Computed values

Calculations on the nitrogen–vacancy complex (N_O–V_O) in ZnGaInO4 [P2/m, #10] (cations ordered, energetically most favourable configuration at each charge) with DFT-HSE06 (remark: the pair may not be bound; the supercell may bias an open shell's anisotropy; not checked against measurements) yield a change in charged-state formation energy at EF = VBM, q = +2, hydrostatic ΔV/V = +1.5% of -173 meV, a formation energy at -2% (001) biaxial strain relative to the unstrained crystal, charge state +2, Fermi level at the valence band maximum of -166 meV, a formation energy at +2% (001) biaxial strain relative to the unstrained crystal, charge state +2, Fermi level at the valence band maximum of 107 meV, a formation energy change ΔE_form at the VBM for defect charge +2 (uniaxial stress ∥ [100], -1% strain) of -12 meV and a formation energy change ΔE_form at the VBM for defect charge +2 (uniaxial stress ∥ [100], +1% strain) of 10 meV.
Calculations on Sb on Ti's site in anatase TiO2 [I41/amd] (in its lowest form at each charge) with DFT-HSE06 (remark: an unsure charge correction; not checked against measurements) yield a change in charged-state formation energy at EF = VBM, q = +1, hydrostatic ΔV/V = +1.5% of -103 meV, a formation energy at +2% (001) biaxial strain relative to the unstrained crystal, charge state +1, Fermi level at the valence band maximum of -55 meV and a formation energy change ΔE_form at the VBM for defect charge +1 (uniaxial stress ∥ [100], +1% strain) of -10 meV.
Calculations on Al on Si's site next to N on Si's site in diamond cubic Si [Fd-3m] (in its lowest form at each charge) with DFT-HSE06 yield a change in charged-state formation energy at EF = VBM, q = -1, hydrostatic ΔV/V = +1.5% of 126 meV, a change in defect formation energy at +2% biaxial strain in the (001) plane, most favorable orientation, charge state -1, Fermi level at the VBM of -22 meV, a formation energy at -1% strain under [110] uniaxial stress relative to the unstrained crystal, charge state -1, energetically most favourable orientation, Fermi level at the valence band maximum of -192 meV and a formation energy at +1% strain under [110] uniaxial stress relative to the unstrained crystal, charge state -1, energetically most favourable orientation, Fermi level at the valence band maximum of -58 meV.
With DFT-HSE06, we obtain for the aluminum–carbon complex (Al_In–C_O) in c-In2O3 (most stable geometry for each charge state) (remark: it may have changed its form; not checked against measurements) a change in charged-state formation energy at EF = VBM, q = +2, hydrostatic ΔV/V = +1.5% of -135 meV.